Computed values

| crystal | space group | system | method | theoretical band gap [eV] |
|---|---|---|---|---|
| Li2GaAlSe2S2 | C2, monoclinic | - | DFT-HSE06 | 3.18 |
| HfTi2Si6 | C222 | - | AM05 | 0.00 |
| BeZnGe2P2As2 | P1, triclinic | - | DFT-HSE06 | 1.60 |
| Re3SnGe2 | P6/mmm | on the lattice of Mn3SnGe2 | DFT-PBEsol | 0.00 |